Within r²SCAN, a Ga atom (bonded to 4 O; to 5 O without the defect; 2.07 Å from the defect) at an O vacancy (charge +2; the missing O was bonded to 1 In and 2 Ga; nearest metals Ga at 1.9 Å, Ga at 2.1 Å, In at 2.1 Å, In at 3.3 Å and Ga at 3.5 Å) in amorphous InGaZnO_x (In/Ga/Zn molar ratio 3/2/1) (remark: not checked against measurements; a learned potential made the glass; includes a lasting rearrangement of the glass; without the cell's charged background, about 0.2 eV higher per unit of positive charge; with the core hole its sign may differ) is found to have an initial-state Ga 1s core-level binding energy shift relative to the Ga average in the defect-free film of 0.38 eV and a change in the atom's initial-state Ga 1s binding energy on introducing the defect of 0.61 eV.
A Ga atom (neighbours O at 1.82, 1.87 and 1.89 Å; H at 1.61 Å; nearest metal Ga at 2.75 Å; 1.61 Å from the defect) at an O vacancy holding one H (charge +1; as H on metal; the missing O was bonded to 1 Ga and 3 Zn; nearest metals Ga at 1.8 Å, Zn at 2.1 Å, Zn at 2.6 Å, Zn at 2.8 Å and Ga at 3.2 Å) in amorphous Ga-Zn oxide (Ga:Zn = 1:5) was studied in r²SCAN (remark: not checked against measurements; a learned potential made the glass; without the cell's charged background, about 0.2 eV higher per unit of positive charge; with the core hole its sign may differ), where its initial-state Ga 1s core-level binding energy shift relative to the Ga average in the defect-free film equals 0.77 eV and its change in the atom's initial-state Ga 1s binding energy on introducing the defect equals 0.56 eV.
A Ga atom (bonded to 4 O; 3.91 Å from the defect) at interstitial H (charge -1; as H on metal; nearest metals Ga at 1.5 Å, Ga at 2.6 Å, Ga at 2.7 Å, In at 2.8 Å and Ga at 3.1 Å) in amorphous In-Ga oxide (In:Ga = 1:5) was studied in r²SCAN (remark: not checked against measurements; a learned potential made the glass; usually not the lowest form at this charge; includes a lasting rearrangement of the glass; without the cell's charged background, about 0.2 eV higher per unit of positive charge; with the core hole its sign may differ), where its initial-state Ga 1s core-level binding energy shift relative to the Ga average in the defect-free film equals 0.16 eV and its change in the atom's initial-state Ga 1s binding energy on introducing the defect equals 0.03 eV.
Within r²SCAN, a Ga atom (bonded to 6 O; 3.75 Å from the defect) at an O vacancy holding one H (charge -1; as H on metal; the missing O was bonded to 3 Ga; nearest metals Ga at 1.7 Å, Ga at 1.9 Å, Ga at 2.1 Å, Ga at 3.1 Å and Ga at 3.3 Å) in amorphous Ga<sub>2</sub>O<sub>3</sub> (a-Ga<sub>2</sub>O<sub>3</sub>) (remark: not checked against measurements; a learned potential made the glass; metals trap two of the electrons; includes a lasting rearrangement of the glass; without the cell's charged background, about 0.2 eV higher per unit of positive charge; with the core hole its sign may differ) is found to have an initial-state Ga 1s core-level binding energy shift relative to the Ga average in the defect-free film of -0.15 eV and a change in the atom's initial-state Ga 1s binding energy on introducing the defect of 0.20 eV.
Within r²SCAN, a Ga atom (bonded to 4 O; 3.97 Å from the defect) at interstitial H (charge -1; as a hydroxyl; nearest metals Ga at 2.5 Å, Zn at 2.7 Å, In at 2.7 Å, Ga at 3.0 Å and In at 3.0 Å) in amorphous InGaZnO_x (In/Ga/Zn molar ratio 1/4/1) (remark: not checked against measurements; a learned potential made the glass; it may ionize in a larger cell; metals trap two of the electrons, and in HSE06 such forms are almost never as stable as charge +1; includes a lasting rearrangement of the glass; without the cell's charged background, about 0.2 eV higher per unit of positive charge; with the core hole its sign may differ) is found to have an initial-state Ga 1s core-level binding energy shift relative to the Ga average in the defect-free film of -0.11 eV and a change in the atom's initial-state Ga 1s binding energy on introducing the defect of 0.09 eV.
A Ga atom (bonded to 4 O; 2.49 Å from the defect) at interstitial H (charge -1; as a hydroxyl; nearest metals Ga at 2.4 Å, Ga at 2.5 Å, In at 2.6 Å, Ga at 2.8 Å and In at 3.2 Å) in amorphous In-Ga-Zn oxide (In:Ga:Zn = 2:3:1) was studied in r²SCAN (remark: not checked against measurements; a learned potential made the glass; the structure isn't a minimum in HSE06; metals trap two of the electrons, and in HSE06 such forms are almost never as stable as charge +1; without the cell's charged background, about 0.2 eV higher per unit of positive charge; with the core hole its sign may differ), where its initial-state Ga 1s core-level binding energy shift relative to the Ga average in the defect-free film equals -0.36 eV and its change in the atom's initial-state Ga 1s binding energy on introducing the defect equals -0.21 eV.
A Ga atom (bonded to 4 O; 3.65 Å from the defect) at an O vacancy holding one H (charge -1; as H on metal; the missing O was bonded to 2 In and 2 Zn; nearest metals Zn at 1.7 Å, Zn at 2.0 Å, In at 2.3 Å, In at 2.4 Å and Ga at 3.5 Å) in amorphous InGaZnO_x (In/Ga/Zn molar ratio 5/1/3) was studied in r²SCAN (remark: not checked against measurements; a learned potential made the glass; it may ionize in a larger cell; metals trap two of the electrons, and in HSE06 such forms are almost never as stable as charge +1; without the cell's charged background, about 0.2 eV higher per unit of positive charge; with the core hole its sign may differ), where its initial-state Ga 1s core-level binding energy shift relative to the Ga average in the defect-free film equals -0.04 eV and its change in the atom's initial-state Ga 1s binding energy on introducing the defect equals 0.00 eV.
Within r²SCAN, a Ga atom (bonded to 4 O; 2.99 Å from the defect) at an O vacancy holding one H (charge -1; as H on metal; the missing O was bonded to 2 Ga and 1 Zn; nearest metals Zn at 1.8 Å, Ga at 1.8 Å, Ga at 2.4 Å, Ga at 3.0 Å and Ga at 3.2 Å) in amorphous Ga-Zn oxide (Ga:Zn = 2:1) (remark: not checked against measurements; a learned potential made the glass; it may ionize in a larger cell; metals trap two of the electrons; without the cell's charged background, about 0.2 eV higher per unit of positive charge; with the core hole its sign may differ) is found to have an initial-state Ga 1s core-level binding energy shift relative to the Ga average in the defect-free film of -0.35 eV and a change in the atom's initial-state Ga 1s binding energy on introducing the defect of -0.06 eV.
Within r²SCAN, a Ga atom (bonded to 4 O; 2.86 Å from the defect) at an O vacancy holding one H (charge -1; as H on metal; the missing O was bonded to 3 Ga; nearest metals Ga at 1.9 Å, Ga at 2.2 Å, Ga at 2.5 Å, Ga at 2.5 Å and Ga at 2.9 Å) in indium gallium oxide (amorphous, 1 In per 2 Ga) (remark: not checked against measurements; a learned potential made the glass; metals trap two of the electrons, and in HSE06 such forms are almost never as stable as charge +1; includes a lasting rearrangement of the glass; without the cell's charged background, about 0.2 eV higher per unit of positive charge; with the core hole its sign may differ) is found to have an initial-state Ga 1s core-level binding energy shift relative to the Ga average in the defect-free film of -0.15 eV and a change in the atom's initial-state Ga 1s binding energy on introducing the defect of -0.07 eV.
Within r²SCAN, a Ga atom (bonded to 4 O; 3.09 Å from the defect) at interstitial H (charge -1; as a hydroxyl; nearest metals Zn at 2.2 Å, Ga at 2.2 Å, In at 2.7 Å, Zn at 2.8 Å and Ga at 3.1 Å) in amorphous InGaZnO_x (In/Ga/Zn molar ratio 1/2/1) (remark: not checked against measurements; a learned potential made the glass; metals trap two of the electrons, and in HSE06 such forms are almost never as stable as charge +1; without the cell's charged background, about 0.2 eV higher per unit of positive charge; with the core hole its sign may differ) is found to have an initial-state Ga 1s core-level binding energy shift relative to the Ga average in the defect-free film of -0.26 eV and a change in the atom's initial-state Ga 1s binding energy on introducing the defect of 0.06 eV.
Within r²SCAN, a Ga atom (bonded to 4 O; to 5 O without the defect; 2.43 Å from the defect) at an O vacancy (charge +2; the missing O was bonded to 3 Ga; nearest metals Ga at 1.7 Å, Ga at 2.4 Å, Ga at 2.7 Å, Ga at 2.9 Å and Ga at 3.2 Å) in gallium zinc oxide (amorphous, 5 Ga per 1 Zn) (remark: not checked against measurements; a learned potential made the glass; without the cell's charged background, about 0.2 eV higher per unit of positive charge; with the core hole its sign may differ) is found to have an initial-state Ga 1s core-level binding energy shift relative to the Ga average in the defect-free film of 0.22 eV and a change in the atom's initial-state Ga 1s binding energy on introducing the defect of 0.36 eV.
A Ga atom (bonded to 5 O; to 4 O without the defect; 3.30 Å from the defect) at interstitial H (charge +1; as a hydroxyl; nearest metals Zn at 2.3 Å, Zn at 2.4 Å, Zn at 2.5 Å, Zn at 2.6 Å and In at 2.8 Å) in amorphous InGaZnO_x (In/Ga/Zn molar ratio 1/3/6) was studied in r²SCAN (remark: not checked against measurements; a learned potential made the glass; includes a lasting rearrangement of the glass; without the cell's charged background, about 0.2 eV higher per unit of positive charge; with the core hole its sign may differ), where its initial-state Ga 1s core-level binding energy shift relative to the Ga average in the defect-free film equals -0.39 eV and its change in the atom's initial-state Ga 1s binding energy on introducing the defect equals -0.47 eV.